Simulation summary

compound & system & method & shortest bond of Li (at its best place at the wall) [Å] & Bader charge of Li (at its best place at the wall) [e] & shortest bond of Li (in its preferred domain) [Å] & Bader charge of Li (in its preferred domain) [e] \\
\hline
Li replacing Zn at the 180° (21$\bar{3}$0) DW in wurtzite-phase ZnO & IDB* model, kink interval 2½ cells, step mechanism: kink motion, charge: -1, wall area per defect: 89 Å² & r²SCAN+rVV10 & 1.93 & 0.89 & 1.95 & 0.89 \\